DFT results

* gas-phase dissociative electron attachment e⁻ + PH2(SMe) → PH(SMe) + H⁻: r²SCAN-D4//ωB97X-D3(BJ) (remark: not checked against measurements) 0 K thermochemical limit for the reaction 2.29 eV
* electron-induced dipolar dissociation of gaseous SiHFCl2 into F⁻ and SiHCl2⁺: r²SCAN-D4//ωB97X-D3(BJ) (remark: not checked against measurements) 0 K thermochemical limit for the reaction 11.12 eV